DFT results

RPBE//PBE0-D3(BJ) run on gas-phase reaction HMe-amd → CH3NCCH2 + CH3NH2, HMe-amd: N,N'-dimethylacetamidine (remark: the same calculation in ωB97M-V missed its lab check on main-group barriers) finished: activation enthalpy at 298 K (one step) = 285.5 kJ mol⁻¹
PW6B95-D3(BJ)//ωB97X-D3(BJ) run on homogeneous gas-phase silylation step Nb(CH3O)5 + SiH4 → Nb(CH3O)4(SiH3) + CH3OH (remark: not checked against measurements) finished: enthalpic barrier at 298 K from infinitely separated reactants along the singlet reaction path = 122.8 kJ mol⁻¹
r2SCAN-D4//PBE0-D3(BJ) run on gas-phase reaction Ti(N(CH3)2)2Cl2 → Ti(CH3NCH2)Cl2 + HN(CH3)2 (remark: the same calculation in ωB97M-V missed its lab check on main-group barriers; the saddle lies below the separated products) finished: activation enthalpy at 298 K (one step) = 152.7 kJ mol⁻¹
r2SCAN-D4//ωB97X-D3(BJ) run on gas-phase protolysis Si(CH3)3(N(CH3)2) + HCl → SiCl(CH3)3 + HN(CH3)2 (remark: the same calculation in ωB97M-V missed its lab check on activation energies) finished: enthalpic barrier at 298 K from infinitely separated reactants along the singlet reaction path = 5.9 kJ mol⁻¹
r2SCAN-D4//PBE0-D3(BJ) run on the gas-phase reaction Si(NMe2)3(OiPr) → Si(NMe2)3(OH) + propene (remark: not checked against measurements) finished: enthalpy of activation at 298 K (one step) = 235.7 kJ mol⁻¹
PBE0-D3(BJ)//ωB97X-D3(BJ) run on gas-phase protolysis SiH3N(CH3)2 + HCOOH → SiH2(N(CH3)2)(OCHO) + H2 (remark: the same calculation in ωB97M-V missed its lab check on activation energies) finished: enthalpic barrier at 298 K from infinitely separated reactants along the singlet reaction path = 70.4 kJ mol⁻¹
r2SCAN-D4//PBE0-D3(BJ) run on the gas-phase reaction SeHBr → Se + HBr (remark: not checked against measurements; the products need a change of spin) finished: enthalpy of activation at 298 K (one step) = 191.7 kJ mol⁻¹
ωB97M-V//PBE0-D3(BJ) run on gas-phase reaction AsH2Cl → AsH + HCl (remark: not checked against measurements; spin-contaminated; the products need a change of spin) finished: enthalpy of activation at 298 K (one step) = 228.8 kJ mol⁻¹, one-step Gibbs energy of the transition state relative to the reactants at 298 K and 1 bar = 225 kJ mol⁻¹, one-step Gibbs energy of the transition state relative to the reactants at 500 K and 1 bar = 222 kJ mol⁻¹, one-step Gibbs energy of the transition state relative to the reactants at 700 K and 1 bar = 220 kJ mol⁻¹